Relaxed structures from a DFT study of these cases:
- S in place of one Ni atom 0.1 Å below the Ni/Si-terminated NiSi(010) surface; axes b < a < c
- S in place of one Ni atom 1.6 Å below the Ni/Si-terminated NiSi(010) surface; axes b < a < c
- S in place of one Ni atom 3.3 Å below the Ni/Si-terminated NiSi(010) surface; axes b < a < c
- S in place of one Ni atom 5.0 Å below the Ni/Si-terminated NiSi(010) surface; axes b < a < c

They can include metastable forms, forms that only their symmetry keeps from distorting, and reference structures, such as a clean host or a free molecule. Many lattices were held, and may come from another functional. Learned potentials proposed many of the starting structures, and made any amorphous part.

A slab (27 Ni, 1 S and 28 Si atoms), relaxed in rev-vdW-DF2 with the first 16 atoms held:
56
Lattice="7.6088 0 0 -0.6272 7.5829 0 0 0 23.6" pbc="T T F"
Ni 6.301 1.15 5.5
Ni 0.941 2.583 5.5
Si 3.208 2.787 5.5
Si 6.317 3.427 5.5
Ni 2.183 4.942 5.5
Ni 4.431 6.374 5.5
Si 6.699 6.578 5.5
Si 2.199 7.218 5.5
Si 4.782 0.365 7.181
Si 0.283 1.005 7.181
Ni 2.55 1.209 7.181
Ni 4.799 2.641 7.181
Si 0.664 4.156 7.181
Si 3.774 4.796 7.181
Ni 6.041 5 7.181
Ni 0.681 6.433 7.181
Si 3.193 2.79 8.832
Si 6.314 3.412 8.835
Si 6.686 6.588 8.837
Si 2.21 7.212 8.836
Ni 6.285 1.139 8.86
Ni 0.923 2.57 8.875
Ni 2.176 4.937 8.872
Ni 4.425 6.368 8.88
Si 4.787 0.386 10.541
Si 0.246 0.98 10.548
Ni 2.544 1.212 10.497
Ni 4.8 2.644 10.52
Si 0.639 4.164 10.505
Si 3.795 4.775 10.515
Ni 6.053 4.998 10.533
Ni 0.674 6.447 10.511
Ni 0.929 2.552 12.107
Ni 2.186 4.96 12.11
Si 3.174 2.785 12.192
Si 6.311 3.377 12.187
Ni 4.427 6.39 12.175
Si 6.697 6.619 12.198
Si 2.203 7.251 12.18
Ni 6.315 1.127 12.341
Si 0.687 4.128 13.734
Ni 6.039 5.005 13.745
Ni 0.717 6.406 13.759
Si 4.744 0.431 13.853
Ni 2.496 1.19 13.928
Ni 4.733 2.703 13.889
Si 3.714 4.873 13.869
Si 0.172 0.841 14.185
Ni 0.909 2.61 15.35
Si 6.365 3.352 15.405
Ni 4.488 6.415 15.36
Si 3.13 2.959 15.481
Ni 1.985 4.977 15.479
Si 2.359 7.18 15.486
Si -0.335 5.613 15.735
S 6.235 7.491 16.241

A slab (27 Ni, 1 S and 28 Si atoms), relaxed in rev-vdW-DF2 with the first 16 atoms held:
56
Lattice="7.6088 0 0 -0.6272 7.5829 0 0 0 23.6" pbc="T T F"
Ni 6.301 1.15 5.5
Ni 0.941 2.583 5.5
Si 3.208 2.787 5.5
Si 6.317 3.427 5.5
Ni 2.183 4.942 5.5
Ni 4.431 6.374 5.5
Si 6.699 6.578 5.5
Si 2.199 7.218 5.5
Si 4.782 0.365 7.181
Si 0.283 1.005 7.181
Ni 2.55 1.209 7.181
Ni 4.799 2.641 7.181
Si 0.664 4.156 7.181
Si 3.774 4.796 7.181
Ni 6.041 5 7.181
Ni 0.681 6.433 7.181
Si 3.189 2.788 8.828
Si 6.327 3.413 8.829
Si 6.691 6.59 8.842
Si 2.203 7.211 8.84
Ni 6.291 1.141 8.856
Ni 0.926 2.569 8.87
Ni 2.171 4.933 8.872
Ni 4.424 6.367 8.889
Si 4.762 0.392 10.522
Si 0.265 1 10.546
Ni 2.546 1.214 10.518
Ni 4.802 2.644 10.497
Si 0.65 4.152 10.526
Si 3.784 4.753 10.507
Ni 6.053 4.993 10.516
Ni 0.684 6.446 10.525
Ni 2.19 4.95 12.141
Ni 4.413 6.373 12.114
Ni 0.945 2.558 12.185
Si 3.215 2.752 12.212
Si 6.303 3.377 12.178
Si 6.689 6.626 12.179
Si 2.198 7.249 12.227
Ni 6.287 1.134 12.263
Si 0.612 4.215 13.733
Ni 6.021 5.008 13.725
Si 3.776 4.787 13.803
Si 4.864 0.33 13.905
Ni 2.545 1.207 13.946
Ni 4.784 2.633 13.878
Ni 0.642 6.486 13.855
Si 0.197 1.003 14.029
Ni 0.883 2.677 15.324
Ni 2.102 4.958 15.322
Ni 4.416 6.25 15.388
Si 3.103 2.947 15.479
Si 2.323 7.173 15.491
Si 6.67 6.443 15.589
Si 6.589 3.882 15.686
S 5.054 2.43 16.346

A slab (27 Ni, 1 S and 28 Si atoms), relaxed in rev-vdW-DF2 with the first 16 atoms held:
56
Lattice="7.6088 0 0 -0.6272 7.5829 0 0 0 23.6" pbc="T T F"
Ni 6.301 1.15 5.5
Ni 0.941 2.583 5.5
Si 3.208 2.787 5.5
Si 6.317 3.427 5.5
Ni 2.183 4.942 5.5
Ni 4.431 6.374 5.5
Si 6.699 6.578 5.5
Si 2.199 7.218 5.5
Si 4.782 0.365 7.181
Si 0.283 1.005 7.181
Ni 2.55 1.209 7.181
Ni 4.799 2.641 7.181
Si 0.664 4.156 7.181
Si 3.774 4.796 7.181
Ni 6.041 5 7.181
Ni 0.681 6.433 7.181
Si 3.195 2.792 8.833
Si 6.325 3.411 8.832
Si 6.698 6.582 8.845
Si 2.201 7.196 8.832
Ni 6.293 1.137 8.878
Ni 0.93 2.571 8.858
Ni 2.173 4.928 8.871
Ni 4.424 6.366 8.871
Si 4.764 0.358 10.541
Si 0.292 0.983 10.53
Ni 2.547 1.199 10.496
Ni 4.796 2.64 10.509
Si 0.659 4.144 10.534
Si 3.782 4.801 10.528
Ni 6.049 5.005 10.5
Ni 0.689 6.437 10.548
Si 3.148 2.78 12.135
Si 6.349 3.414 12.14
Ni 6.314 1.125 12.18
Ni 0.918 2.55 12.224
Ni 2.171 4.955 12.168
Ni 4.421 6.381 12.217
Si 6.682 6.555 12.209
Si 2.216 7.259 12.243
Ni 4.787 2.645 13.689
Si 3.776 4.715 13.801
Ni 6.038 4.903 13.847
Ni 0.685 6.439 13.837
Ni 2.602 1.227 13.949
Si 0.625 4.191 13.861
Si 4.912 0.442 13.956
Si 0.264 1.006 13.969
Ni 2.174 4.883 15.341
Ni 4.384 6.275 15.296
Si 6.54 6.66 15.329
Ni 0.947 2.605 15.353
Si 6.294 2.962 15.384
Si 2.305 7.13 15.438
Si 3.274 2.866 15.537
S 4.892 2.737 17.042

A slab (27 Ni, 1 S and 28 Si atoms), relaxed in rev-vdW-DF2 with the first 16 atoms held:
56
Lattice="7.6088 0 0 -0.6272 7.5829 0 0 0 23.6" pbc="T T F"
Ni 6.301 1.15 5.5
Ni 0.941 2.583 5.5
Si 3.208 2.787 5.5
Si 6.317 3.427 5.5
Ni 2.183 4.942 5.5
Ni 4.431 6.374 5.5
Si 6.699 6.578 5.5
Si 2.199 7.218 5.5
Si 4.782 0.365 7.181
Si 0.283 1.005 7.181
Ni 2.55 1.209 7.181
Ni 4.799 2.641 7.181
Si 0.664 4.156 7.181
Si 3.774 4.796 7.181
Ni 6.041 5 7.181
Ni 0.681 6.433 7.181
Si 3.189 2.778 8.842
Si 6.325 3.423 8.838
Si 6.677 6.587 8.825
Si 2.207 7.218 8.846
Ni 6.293 1.139 8.868
Ni 0.932 2.567 8.88
Ni 2.176 4.933 8.864
Ni 4.415 6.361 8.877
Si 4.788 0.355 10.544
Si 0.29 0.987 10.536
Ni 4.809 2.641 10.489
Si 0.642 4.168 10.52
Si 3.767 4.766 10.543
Ni 6.034 5.027 10.523
Ni 0.674 6.433 10.496
Ni 2.57 1.194 10.581
Ni 0.914 2.585 12.15
Si 2.222 7.14 12.149
Ni 6.301 1.148 12.191
Si 3.219 2.743 12.212
Si 6.333 3.434 12.17
Ni 2.178 4.886 12.22
Ni 4.427 6.37 12.245
Si 6.721 6.609 12.222
Si 3.831 4.684 13.837
Ni 6.121 4.987 13.842
Ni 4.889 2.608 13.857
Si 0.658 4.09 13.913
Ni 0.694 6.41 13.882
Si 4.993 0.267 14.013
Si 0.286 1.239 13.979
S 2.609 0.616 14.38
Ni 2.217 4.822 15.408
Ni 4.523 6.106 15.503
Si 6.729 6.688 15.514
Ni 6.32 1.154 15.573
Ni 0.736 2.758 15.682
Si 6.149 3.53 15.722
Si 3.648 3.176 15.9
Si 2.462 6.924 16.185

A slab (27 Ni, 1 S and 28 Si atoms), relaxed in rev-vdW-DF2 with the first 16 atoms held:
56
Lattice="7.6088 0 0 -0.6272 7.5829 0 0 0 23.6" pbc="T T F"
Ni 6.301 1.15 5.5
Ni 0.941 2.583 5.5
Si 3.208 2.787 5.5
Si 6.317 3.427 5.5
Ni 2.183 4.942 5.5
Ni 4.431 6.374 5.5
Si 6.699 6.578 5.5
Si 2.199 7.218 5.5
Si 4.782 0.365 7.181
Si 0.283 1.005 7.181
Ni 2.55 1.209 7.181
Ni 4.799 2.641 7.181
Si 0.664 4.156 7.181
Si 3.774 4.796 7.181
Ni 6.041 5 7.181
Ni 0.681 6.433 7.181
Si 3.191 2.779 8.841
Si 6.324 3.425 8.839
Si 6.677 6.583 8.827
Si 2.206 7.218 8.843
Ni 6.293 1.14 8.865
Ni 0.932 2.569 8.878
Ni 2.176 4.935 8.865
Ni 4.413 6.361 8.882
Si 4.785 0.36 10.542
Si 0.286 0.99 10.535
Ni 4.807 2.64 10.495
Si 0.641 4.172 10.517
Si 3.766 4.76 10.544
Ni 6.036 5.022 10.529
Ni 0.675 6.439 10.501
Ni 2.565 1.198 10.573
Ni 0.912 2.588 12.144
Si 2.251 7.132 12.12
Ni 6.288 1.148 12.192
Si 3.215 2.752 12.211
Si 6.318 3.42 12.177
Ni 2.182 4.886 12.232
Ni 4.437 6.353 12.22
Si 6.72 6.613 12.21
Ni 6.109 4.987 13.812
Ni 4.839 2.597 13.909
Si 0.656 4.093 13.913
Si 3.829 4.714 13.884
Ni 0.677 6.408 13.871
Si 5.094 0.23 14.023
Si 0.323 1.218 13.961
S 2.665 0.564 14.253
Ni 2.196 4.899 15.424
Ni 4.592 6.11 15.535
Ni 6.375 1.189 15.582
Si 6.787 6.694 15.569
Ni 0.85 2.732 15.665
Si 3.275 2.942 15.694
Si 6.247 3.546 15.654
Si 2.587 7.007 16.164

A slab (27 Ni, 1 S and 28 Si atoms), relaxed in rev-vdW-DF2 with the first 16 atoms held:
56
Lattice="7.6088 0 0 -0.6272 7.5829 0 0 0 23.6" pbc="T T F"
Ni 6.301 1.15 5.5
Ni 0.941 2.583 5.5
Si 3.208 2.787 5.5
Si 6.317 3.427 5.5
Ni 2.183 4.942 5.5
Ni 4.431 6.374 5.5
Si 6.699 6.578 5.5
Si 2.199 7.218 5.5
Si 4.782 0.365 7.181
Si 0.283 1.005 7.181
Ni 2.55 1.209 7.181
Ni 4.799 2.641 7.181
Si 0.664 4.156 7.181
Si 3.774 4.796 7.181
Ni 6.041 5 7.181
Ni 0.681 6.433 7.181
Si 3.183 2.787 8.838
Si 6.324 3.423 8.834
Si 6.685 6.578 8.831
Si 2.205 7.215 8.845
Ni 6.291 1.143 8.861
Ni 0.93 2.57 8.876
Ni 2.174 4.937 8.863
Ni 4.421 6.36 8.877
Si 4.759 0.372 10.512
Si 0.289 0.971 10.509
Ni 4.788 2.648 10.488
Si 0.646 4.182 10.505
Si 3.759 4.774 10.544
Ni 6.035 5.012 10.515
Ni 0.69 6.446 10.51
Ni 2.559 1.191 10.566
Ni 0.942 2.566 12.115
Si 6.343 3.408 12.143
Ni 6.3 1.146 12.156
Si 3.204 2.711 12.231
Ni 2.161 4.94 12.198
Ni 4.415 6.389 12.168
Si 6.686 6.595 12.188
Si 2.158 7.256 12.312
Si 4.707 0.459 13.812
Si 0.423 1.035 13.803
Si 0.655 4.077 13.844
Si 3.823 4.763 13.758
Ni 6.088 4.964 13.81
Ni 4.83 2.686 13.852
Ni 0.643 6.406 13.872
Ni 6.316 1.136 15.295
Ni 2.204 4.847 15.327
Ni 4.398 6.345 15.259
Si 2.266 7.13 15.296
Si 6.612 6.652 15.435
Ni 0.946 2.539 15.458
Si 3.358 2.939 15.572
Si 6.414 3.417 15.553
S 2.402 1.252 16.643

A slab (27 Ni, 1 S and 28 Si atoms), relaxed in rev-vdW-DF2 with the first 16 atoms held:
56
Lattice="7.6088 0 0 -0.6272 7.5829 0 0 0 23.6" pbc="T T F"
Ni 6.301 1.15 5.5
Ni 0.941 2.583 5.5
Si 3.208 2.787 5.5
Si 6.317 3.427 5.5
Ni 2.183 4.942 5.5
Ni 4.431 6.374 5.5
Si 6.699 6.578 5.5
Si 2.199 7.218 5.5
Si 4.782 0.365 7.181
Si 0.283 1.005 7.181
Ni 2.55 1.209 7.181
Ni 4.799 2.641 7.181
Si 0.664 4.156 7.181
Si 3.774 4.796 7.181
Ni 6.041 5 7.181
Ni 0.681 6.433 7.181
Si 3.177 2.785 8.838
Si 2.232 7.185 8.819
Ni 6.269 1.151 8.856
Ni 0.907 2.585 8.904
Si 6.278 3.431 8.856
Ni 2.191 4.931 8.891
Ni 4.447 6.333 8.872
Si 6.697 6.61 8.856
Ni 2.58 1.159 10.448
Si 0.601 4.272 10.419
Si 4.786 0.332 10.53
Si 0.251 1.014 10.542
Ni 4.753 2.636 10.521
Si 3.77 4.796 10.588
Ni 6.043 5.016 10.58
Ni 0.676 6.51 10.567
Ni 2.226 5.124 12.244
Ni 6.254 1.162 12.262
Si 3.263 2.469 12.297
S 1.086 3.229 12.341
Si 6.007 3.449 12.291
Ni 4.43 6.399 12.256
Si 6.712 6.655 12.289
Si 2.169 7.364 12.302
Ni 6.022 5.026 13.929
Si 4.828 0.31 14.035
Si 0.236 1.028 14.05
Si 3.751 4.821 13.964
Ni 0.677 6.544 14.005
Ni 4.719 2.632 14.055
Ni 2.605 1.134 14.184
Si 0.567 4.335 14.235
Ni 6.236 1.127 15.61
Ni 0.849 2.592 15.569
Ni 2.206 4.919 15.61
Ni 4.458 6.273 15.598
Si 3.106 2.861 15.686
Si 6.307 3.433 15.659
Si 6.673 6.662 15.692
Si 2.358 7.137 15.749

A slab (27 Ni, 1 S and 28 Si atoms), relaxed in rev-vdW-DF2 with the first 16 atoms held:
56
Lattice="7.6088 0 0 -0.6272 7.5829 0 0 0 23.6" pbc="T T F"
Ni 6.301 1.15 5.5
Ni 0.941 2.583 5.5
Si 3.208 2.787 5.5
Si 6.317 3.427 5.5
Ni 2.183 4.942 5.5
Ni 4.431 6.374 5.5
Si 6.699 6.578 5.5
Si 2.199 7.218 5.5
Si 4.782 0.365 7.181
Si 0.283 1.005 7.181
Ni 2.55 1.209 7.181
Ni 4.799 2.641 7.181
Si 0.664 4.156 7.181
Si 3.774 4.796 7.181
Ni 6.041 5 7.181
Ni 0.681 6.433 7.181
Si 2.27 7.089 8.69
Ni 0.891 2.603 8.829
Si 3.219 2.792 8.839
Ni 6.293 1.147 8.855
Si 6.293 3.444 8.861
Ni 2.163 4.872 8.934
Ni 4.44 6.33 8.899
Si 6.703 6.565 8.875
Si 5.057 0.288 10.613
S 2.528 0.622 10.604
Si 0.2 1.156 10.611
Ni 4.824 2.62 10.604
Si 0.645 4.055 10.612
Si 3.772 4.721 10.605
Ni 6.047 4.981 10.603
Ni 0.62 6.352 10.602
Ni 2.169 4.865 12.275
Ni 4.445 6.325 12.317
Si 6.701 6.567 12.325
Ni 6.299 1.155 12.364
Ni 0.898 2.612 12.4
Si 3.24 2.784 12.378
Si 6.289 3.45 12.354
Si 2.279 7.08 12.517
Si 0.305 1.003 14.039
Ni 2.577 1.191 14.001
Si 0.647 4.187 14.049
Si 3.775 4.772 14.034
Ni 6.038 5.007 14.035
Ni 0.652 6.444 14.014
Si 4.816 0.363 14.052
Ni 4.809 2.644 14.071
Ni 6.306 1.123 15.6
Ni 0.923 2.565 15.573
Ni 2.162 4.923 15.581
Ni 4.4 6.343 15.584
Si 3.172 2.844 15.686
Si 6.399 3.407 15.686
Si 6.665 6.632 15.698
Si 2.261 7.203 15.705
